Calculated properties

According to PET-OMat-S (machine-learned potential), Ti2CoNiSi2(100) (space group #31) (7.3 Å film) has a surface energy of 2.4 J/m2. According to PET-MAD-S 1.6 (machine-learned potential), HfTiSi4(001) (space group #12) (12.8 Å film) has a surface energy of 1.7 J/m2. According to PET-OMAD-S (machine-learned potential), alpha-Ca(110) (9.6 Å film) has a surface energy of 0.5 J/m2. At the DFT (PBE) level, Al2AsP(11-20) (space group #156) (9.9 Å film) shows a surface energy of 0.7 J/m2. According to DFT (PBEsol), FeSi-type CrSi(001) (11.4 Å film) (remark: doubtful) has a surface energy of 2.5 J/m2. According to DFT (PBEsol), B2 ScAg(110) (space group #221) (9.7 Å film) (remark: doubtful: it includes the strain energy of another functional's geometry) has a surface energy of 1.3 J/m2. According to DFT-LDA, LiBC(11-20) (space group #194) (8.2 Å film) (remark: doubtful: it includes the strain energy of another functional's geometry) has a surface energy of 3.1 J/m2. At the DFT (PBEsol) level, the (010) surface of In3PSb2 (space group Imm2) (20.1 Å film) shows a surface energy of 0.4 J/m2. At the PET-MAD-S 1.6 (machine-learned potential) level, C40 TaSi2(0001) (space group #180) (13.1 Å film) shows a surface energy of 2.2 J/m2. According to MACE-MPA-0 (machine-learned potential), HfMoCN(11-20) (space group #156) (6.0 Å film) has a surface energy of 2.0 J/m2. According to revPBE, the (001) surface of Au (space group Fm-3m) (4.1 Å film) (remark: doubtful: it includes the strain energy of another functional's geometry) has a surface energy of 0.6 J/m2. As measured, Au (Fm-3m) has a mean surface energy of 1.35 J/m² (solid-vapor interface). At the DFT (PBEsol) level, the (11-20) surface of CoNiCu (space group P3m1) (6.2 Å film) shows a surface energy of 2.5 J/m2. According to PBE+D3(BJ), Ga2AlBAs4(11-20) (space group #156) (9.6 Å film) (remark: doubtful: it includes the strain energy of another functional's geometry) has a surface energy of 0.6 J/m2. According to DFT (PBE), the (001) surface of Ti2NbN3 (space group I4/mmm) (19.2 Å film) (remark: doubtful: it includes the strain energy of another functional's geometry) has a surface energy of 1.2 J/m2. According to PBEsol+D3, chalcopyrite CuInS2(110) (space group #122) (5.9 Å film) (remark: doubtful: it includes the strain energy of another functional's geometry) has a surface energy of 0.7 J/m2. At the DFT-LDA level, SrCu2O3(100) (space group #65) (5.9 Å film) (remark: doubtful: it includes the strain energy of another functional's geometry) shows a surface energy of 1.3 J/m2.